First-principles data

DFT-PBEsol gives Nb2TiRe (P2/m) (-1.2% biaxial strain in the (001) plane) a N(E) within ~0.2 eV of E_F of 1.048 states/eV per atom, an E(ε) − E(0) of 4.725 meV per atom and a ⟨σ_∥⟩ (tension positive) of -3.497 GPa.

DFT-PBEsol gives Cr5Te8 (C2/m) (+2% biaxial strain in the (001) plane) a theoretical band gap E_g of 0.00 eV.

PBE+U gives Cr2 La1 O7 Sr2 (No. 107) a net magnetization of 0.42 μB per atom.

MACE-MPA-0 (machine-learned potential) predicts that CsCl-type LiPd (No. 221) has a G_VRH of 31.13 GPa, an aggregate Young's modulus Y (VRH) of 79.90 GPa, a stiffness matrix element C11 of 84.39 GPa, a stiffness matrix element C12 of 50.02 GPa, a stiffness matrix element C44 of 46.31 GPa and a Hill-averaged Poisson ratio of 0.283.